formula  symmetry  theory  remark  result
BaMgSnSb2  Cmc21  HSE06 + SOC  -  undoped Seebeck coefficient (c, 300 K) 7 μV/K; undoped Seebeck coefficient (c, 600 K) 11 μV/K; undoped Seebeck coefficient (c, 900 K) 13 μV/K
Y4N2Te2S  C2/m  r2SCAN + SOC  The undoped crystal's own electrons and holes change the coefficient by 10 μV/K or more up to 10¹⁸ per cm³ at 900 K, and the second set's often at heavier doping and lower temperature too. Those values hang on the gap, and on giving electrons and holes the same relaxation time. r2SCAN usually makes a gap too narrow. HSE06 gives these bands a gap of 1.51 eV  undoped Seebeck coefficient (600 K) 205 μV/K; undoped Seebeck coefficient (900 K) 75 μV/K
ZrTi2N4  Cmcm  HSE06 + SOC  -  undoped Seebeck coefficient (c, 300 K) 27 μV/K; undoped Seebeck coefficient (c, 600 K) 43 μV/K; undoped Seebeck coefficient (c, 900 K) 51 μV/K
Ag8Te3Se  P1  HSE06 + SOC  -  undoped Seebeck coefficient (300 K) -523 μV/K; undoped Seebeck coefficient (600 K) -274 μV/K; undoped Seebeck coefficient (900 K) -199 μV/K
YbMgGa4  P-6m2  r2SCAN + SOC  The undoped crystal's own electrons and holes change the coefficient by 10 μV/K or more up to 10²¹ per cm³ at 300 K, up to 10²¹ at 600 K and up to 10²¹ at 900 K, and the second set's often at heavier doping and lower temperature too. Those values, of which some even have their sign reversed, hang on the overlap, and on giving electrons and holes the same relaxation time. r2SCAN can close a real gap. HSE06 gives these bands no gap  undoped Seebeck coefficient (300 K) -32 μV/K; undoped Seebeck coefficient (600 K) -54 μV/K; undoped Seebeck coefficient (900 K) -64 μV/K
Ta2PdS6  C2/m  HSE06 + SOC  -  undoped Seebeck coefficient (300 K) 90 μV/K; undoped Seebeck coefficient (600 K) 50 μV/K; undoped Seebeck coefficient (900 K) 33 μV/K
Sr3GeN3  R-3  HSE06 + SOC  -  undoped Seebeck coefficient (600 K) -83 μV/K; undoped Seebeck coefficient (900 K) -88 μV/K
TlAgI2  I4/mcm  HSE06 + SOC  -  undoped Seebeck coefficient (a, 900 K) -493 μV/K; undoped Seebeck coefficient (c, 900 K) -300 μV/K